Computed values

1. NiNbAs2 in Pnma, #62, crystal structure from r2SCAN, cell edges b, a, c in order of increasing length: r²SCAN mean Fermi velocity 3.68 ×10⁵ m/s
2. InPd5As in P4/mmm, #123, r2SCAN-optimized geometry: HSE mean Fermi velocity 8.36 ×10⁵ m/s
3. SnCuZr in Pnma, #62, crystal structure from r2SCAN, cell edges b, a, c in order of increasing length: r²SCAN mean Fermi velocity 4.50 ×10⁵ m/s
4. CaBe2Ge2-type Pt2SrAs2, r2SCAN-optimized geometry: r²SCAN mean Fermi velocity 5.54 ×10⁵ m/s